Computed values

We ran PBE0-D3(BJ) on gaseous Mg(vinyl)Cl and found that its dipole moment is 2.08 D, its HOMO energy is -7.65 eV, its calculated HOMO-LUMO gap is 6.50 eV, its zero-point energy is 111.0 kJ/mol, its standard entropy at 298 K is 319 J/(mol K) and its harmonic wavenumber of the strongest infrared band is 631 cm-1.
When the reaction O-Hf(MeCp)2(OMe)* → O-HfH(MeCp)2* + H2C=O (β-hydride elimination; following O-H* + Hf(MeCp)2Me(OMe) → O-Hf(MeCp)2(OMe)* + CH4; the grafted Hf is bonded to one O of the surface) on α-cristobalite SiO2(101) with 4.9 single silanols per nm² (1.63 nm² cell) is calculated with transition-state theory on HSE06-D3(BJ)//r2SCAN+rVV10 (remark: not checked against measurements; a lower path may exist), the log10 of the rate constant of crossing the barrier in s⁻¹ (100 °C) is -22.4, the log10 of the rate constant of crossing the barrier in s⁻¹ (200 °C) is -15.0, the log10 of the rate constant of crossing the barrier in s⁻¹ (300 °C) is -10.1 and the log10 of the rate constant of crossing the barrier in s⁻¹ (400 °C) is -6.7.
We ran r2SCAN+rVV10 on a regular Si-O bond near the interface of orthorhombic Hf0.5Zr0.5O2(100) on amorphous SiO2 (0.6 Å into the amorphous SiO2 from interface 1, total charge 0, reaction: among the atoms of Si-O + HF, a step that breaks Hf-O, Hf-O, Si-O, Si-F and O-H and forms Hf-O, Hf-O, Si-F, Si-O and O-H) (remark: one path at one site in one model; may include a change elsewhere in the stack; not checked against measurements) and found that its energy of the initial state relative to the neutral site alone and HF in the gas is -1.21 eV and its energy of the final state relative to the neutral site alone and HF in the gas is 0.76 eV.
When a Tc interstitial defect in c-Si (charge 0, spin 1/2, about D2d symmetry, nucleus: Si with 4 Si at 2.35 to 2.36 Å, 8.17 Å from the atom with the most spin, mean of 8 alike) is calculated with r2SCAN on HSE06 geometries (remark: sensitive to the k-mesh; the isotropic part lacks core polarization), the isotropic ²⁹Si hyperfine coupling a is -4.06 MHz and the axial ²⁹Si hyperfine coupling b (A∥ = a + 2b) is -0.36 MHz.